DFT results

HSE06 on r2SCAN geometries run on underdense amorphous InGaZnO4 of density 4.75 g/cm³, H atom (neighbours In at 1.85 Å (which has 4 O), In at 2.04 Å (5 O); nearest O at 2.77 and 2.81 Å) at an O vacancy holding one H (charge -1; as H on metal; the missing O was bonded to 2 In and 1 Ga; nearest metals Ga at 1.9 Å, In at 2.0 Å, In at 2.2 Å, Zn at 3.3 Å and Zn at 3.4 Å) (remark: such values missed their lab check, which had only other elements; a learned potential made the glass; the structure isn't a minimum in HSE06; metals trap two of the electrons, and in HSE06 such forms are almost never as stable as charge +1) finished: ²H quadrupole coupling C_Q (eQV_zz/h) = 0.054 MHz, EFG tensor asymmetry = 0.23